Simulation summary

| crystal | space group | method | remark | electron effective mass [m₀] |
|---|---|---|---|---|
| RbMgBiBr$_{6}$ | P312 | LAK | doubtful | 1.08 |
| Sc$_{2}$PbHfO$_{6}$ | R3 | r²SCAN | - | 1.09 |
| ordered K$_{0.5}$Na$_{0.5}$CN | C2/c | PBEsol | - | 0.97 |
| GaAlS3 | Cc | r²SCAN | - | 0.38 |